Calculations on As on Si's site at the C core of the Frank partial of vacancy type in SiC (P63mc) (4H polytype, Burgers vector 1/4[0001], line along ⟨11-20⟩, fault plane (0001), lowest core structure found, one defect per 12.3 Å of line) with r2SCAN (remark: this method missed its lab check in Si) yield an E_b to the dislocation (E_b > 0 attractive), E_F − E_VBM = 0.57 eV of 0.38 eV and an E_b to the dislocation (E_b > 0 attractive), E_F − E_VBM = 1.74 eV of 0.74 eV.
With PBEsol, we obtain for substitutional V on the Ir site at the 1/2⟨110⟩ 60° dislocation in iridium (Fm-3m, No. 225) (1/2⟨110⟩(111) slip system, dislocation line along ⟨110⟩, one defect every 8.1 Å along the dislocation) (remark: the same calculation in r2SCAN missed its lab check in other metals) a defect–dislocation binding energy, positive for attraction of 0.24 eV.
Calculations on V_C at the 90° perfect (Lomer) dislocation in carbon (Fd-3m, No. 227) (Burgers vector 1/2⟨110⟩, line along ⟨110⟩, glide plane (001), core structure: 5/7 ring, one defect per 10.1 Å of line) with r2SCAN (remark: this method missed its lab check in Si; the crystal between the cell's cores is strongly sheared) yield an E_b to the dislocation (E_b > 0 attractive), E_F − E_VBM = 0.05 eV of 2.14 eV and an E_b to the dislocation (E_b > 0 attractive), E_F − E_VBM = 3.5 eV of 2.88 eV.
With r2SCAN, we obtain for Ge substituting for As at the B core of a 90° Shockley partial in boron monoarsenide (F-43m, No. 216) (Burgers vector 1/6⟨112⟩, line along ⟨110⟩, glide plane (111), core structure: glide set, with the double-period reconstruction, one defect per 13.5 Å of line) (remark: this method missed its lab check in Si; includes the potential of a charged line, which depends on the cell) an E_b to the dislocation (E_b > 0 attractive), E_F − E_VBM = 0.11 eV of -0.04 eV and an E_b to the dislocation (E_b > 0 attractive), E_F − E_VBM = 0.54 eV of -0.10 eV.